Calculated properties

Task: estimate the LDA result for a neutral Te vacancy in NpSbTe (P4/nmm) (24-atom cell).
Answer: DOS within ~0.4 eV of EF 2.592 states/eV per atom, spin polarisation near the Fermi level 90.05 %, total spin moment per cell 31.32 μB and largest local spin magnetic moment μ_spin 3.686 μB

Q: What does r²SCAN give for a chlorine-on-selenium substitution (Cl_Se) (site 2 of 3) in a sheet of ordered MoS₀.₅Se₁.₅ (on 1 of 18 sublattice sites)?
A: The a-axis length is 3.291 Å, the b is 5.701 Å, the distance between the outermost atomic planes is 3.355 Å, the avg. dopant–NN distance (3 neighbors) is 2.484 Å and the change in the in-plane area per atom is 0.486 %.

Q: What does r²SCAN give for a silver-on-copper substitution (Ag_Cu) (next to 6 Cu and 6 Ni) in Ru₂Ni₃Cu₂ (R3m) (doped with 25% silver)?
A: The a-axis length is 2.613 Å, the c is 43.68 Å, the avg. dopant–NN distance (12 neighbors) is 2.667 Å and the change in average atomic volume is 3.267 %.

Q: What does r²SCAN give for NiAl₅ (P4/mmm)?
A: The mean atomic volume is 14.5 A^3/atom.

Q: What does r²SCAN give for the (11-20) surface of wurtzite GaP (P63mc) (3.8 Å film)?
A: The nearest-neighbor distance averaged over all atoms is 2.277 Å, the slab thickness between the outermost nuclei is 2.241 Å and the separation of the closest pair of atoms is 2.277 Å.

Task: estimate the LDA result for a scandium-on-niobium substitution (Sc_Nb) in 2H-NbS₂ (P6₃/mmc) (doped with 25% scandium).
Answer: DOS within ~0.4 eV of EF 0.691 states/eV per atom

Task: estimate the HSE06 result for a selenium-on-tellurium substitution (Se_Te) (next to 2 Be and 2 Zn) in BeZn₃Te₄ (P4̄m2) (on 1 of 16 sublattice sites) (remark: doubtful: it includes the strain energy of another functional's geometry).
Answer: substitutional energy -0.41 eV

Task: estimate the HSE06 result for the neutral lanthanum vacancy (V_La) (next to 10 Ge, 4 Pd and 1 Rh) in La₂RhPdGe₄ (Pm) (32-atom cell, μi = μi(pure element)) (remark: doubtful: it includes the strain energy of another functional's geometry).
Answer: formation energy 5.01 eV

Task: estimate the r²SCAN result for a niobium-on-vanadium substitution (Nb_V) (15-fold site) in V₃C (Cmcm) (on 1 of 18 sublattice sites).
Answer: a-axis length 2.999 Å, b 8.546 Å, c 6.819 Å, avg. dopant–NN distance (15 neighbors) 2.712 Å and change in average atomic volume 1.861 %

Q: What does PBEsol give for the (101) surface of Pt4Au (I4/m) (10.0 Å film)?
A: The electron work function is 5.32 eV.

Task: estimate the HSE06 result for the (010) surface of MgCdTe2 (Cm) (9.2 Å film).
Answer: theoretical electronic band gap 2.77 eV

Task: estimate the PBEsol result for the neutral barium vacancy (Vac_Ba) in Ba₂VN₃ (Cmcm) (simulation box of 36 atoms).
Answer: total spin moment per cell 2 μB and largest local spin magnetic moment μ_spin 0.249 μB

Q: What does r²SCAN+rVV10 give for PbSnTe₂ (Amm2)?
A: The a-axis length is 4.613 Å, the b is 4.531 Å, the c is 12.56 Å, the calculated density is 7.353 g cm⁻³, the nearest-neighbor distance averaged over all atoms is 2.967 Å and the mean interlayer distance is 6.279 Å.

Q: What does r²SCAN give for Pt substituting for Rh in MgTiIrRh (F-43m) (1 in 8)?
A: The a-axis length is 6.158 Å, the avg. dopant–NN distance (8 neighbors) is 2.687 Å and the change in average atomic volume is 0.435 %.

Task: estimate the HSE06 result for a copper-on-zinc substitution (Cu_Zn) (site 1 of 3) in TiNi₃Zn₂ (P3̄m1) (on 1 of 12 sublattice sites).
Answer: DOS within ~0.4 eV of EF 0.507 states/eV per atom

Q: What does MACE-MPA-0 (machine-learned potential) give for La₄Zn₂O (I4/mmm)?
A: The compression modulus is 57 GPa.

Task: estimate the r²SCAN+D3(BJ) result for the neutral tellurium vacancy (V_Te) (site 2 of 3) in InTe (C2/m) (simulation box of 36 atoms).
Answer: mean radial shift ⟨Δr⟩ of the defect's first neighbours (negative if inward) -0.380 Å and displacement d_max of the most displaced host atom 0.484 Å

Task: estimate the HSE06 result for the (001) surface of Ni2B (Pnma) (12.5 Å film).
Answer: electron work function 4.91 eV

Task: estimate the HSE06 result for a neutral Cu vacancy (site 2 of 3) in CaAg2Cu9 (C2/m) (36-atom cell, from the pure elements) (remark: doubtful: it includes the strain energy of another functional's geometry).
Answer: formation energy 0.48 eV

Q: What does HSE06 give for Ir₄AlIn₂Sn₃ (P2/m)?
A: The DOS within ~0.4 eV of EF is 0.261 states/eV per atom and the excess enthalpy over a mechanical mixture of P2/m Ir₄In₃Sn₃ and P2/m Ir₄Al₃Sn₃ is -22.13 meV atom⁻¹.

Q: What does MACE-MPA-0 (machine-learned potential) give for Ca₂Pb₃As₃O₁₂Br (P6₃/m)?
A: The GH is 26.30 GPa, the Young's modulus (Voigt–Reuss–Hill average) is 68.55 GPa, the single-crystal elastic constant C11 is 89.02 GPa, the single-crystal elastic constant C12 is 32.24 GPa, the single-crystal elastic constant C13 is 43.97 GPa and the single-crystal elastic constant C33 is 111.7 GPa.

Q: What does r²SCAN+rVV10 give for the (112̄0) face of IrCo₂Ni (P6̄m2) (6.5 Å thick layer) (remark: doubtful: it includes the strain energy of another functional's geometry)?
A: The surface energy γ is 2.84 J m-2.

Q: What does r²SCAN give for Zr2TaMoC4 (P2/m)?
A: The DOS within ~0.4 eV of EF is 0.317 states/eV per atom.

Task: estimate the r²SCAN+SOC result for the (100) surface of LaPtPdGa2 (P4/nmm) (6.5 Å film).
Answer: DOS within ~0.2 eV of EF 0.531 states/eV per atom